Simulation summary

1. Sn$_3$CuAu [P$\bar{1}$, triclinic], (1 1 0) face, 7.6 Å slab: PBEsol density of states within about 0.2 eV of the Fermi energy 0.368 states/eV per atom
2. Cu$_3$Ni$_2$Pt [P3m1, trigonal], (11$\bar{2}$0) face, 5.2 Å slab: PBEsol workfunction 4.72 eV
3. AlMoV$_6$ [Pm$\bar{3}$, cubic], neutral aluminum vacancy, pure-element reservoirs, 32-atom supercell: mBEEF (remark: doubtful: it includes the strain energy of another functional's geometry) E$_f$ 4.39 eV
4. VNi4Si3 [P4/mmm]: PBEsol density of states within about 0.4 eV of the Fermi energy 0.705 states/eV per atom
5. Sr2Ag [Pnma], (001) surface, 11.1 Å film: LDA density of states within about 0.2 eV of the Fermi energy 0.638 states/eV per atom
6. TiAl3-type Pd$_3$V: r2SCAN+D3(BJ)-ATM density of states within about 0.4 eV of the Fermi energy 0.880 states/eV per atom, degree of spin polarisation around E$_F$ 36.72 %, maximum site-projected spin moment 1.368 Bohr magnetons
7. Ta$_4$Se$_7$S [Cm, monoclinic]: r2SCAN+D3(BJ) (remark: doubtful: it includes the strain energy of another functional's geometry) formation energy per atom -0.93 eV per atom
8. InHf$_4$C$_2$As [P$\bar{6}$m2, hexagonal], (11$\bar{2}$0) face, 8.3 Å slab: BEEF-vdW workfunction 3.85 eV